First-principles data

| Formula | Case | Functional | Remark | Theoretical mean energy of the Sb s level in the gap (above the valence band edge) [eV] | Theoretical bottom of the Sb s level in the gap (above the valence band edge) [eV] | Theoretical top of the Sb s level in the gap (above the valence band edge) [eV] | Filling of the Sb s level in the gap [%] | Share on Sb of the Sb s level in the gap [%] |
|---|---|---|---|---|---|---|---|---|
| R3m InGaZnO$_{4}$ with 11.1% of the Ga atoms replaced by Sb (1.4×10²¹ cm⁻³) | crystal with Ga and Zn in separate layers, periodic array of neutral dopants, at the undoped r2SCAN lattice, no spin-orbit coupling | HSE06 on r2SCAN geometries | not checked against measurements | 2.24 | 2.15 | 2.33 | 100 | 32 |